Calculated properties

crystal & space group & case & functional & remark & result \\
\hline
RhCu3 & Pmmm & - & HSE & - & calculated band gap 0.0 eV \\
orthorhombic Al$_{2}$GaInN$_{4}$ & Amm2 & -0.5% biaxial strain in the (001) plane & r²SCAN & - & volume 12 Å³/atom \\
W2OF8 & C2/m & +2.4% biaxial strain in the (001) plane & r²SCAN+rVV10 & without LO-TO splitting & top optical phonon 860 cm-1 \\
cubic AlMgPtRu & F$\bar{4}$3m & - & HSEsol & - & density of states within about 0.2 eV of the Fermi level 0.237 states/eV per atom; mean Fermi velocity 10.28 10⁵ m/s \\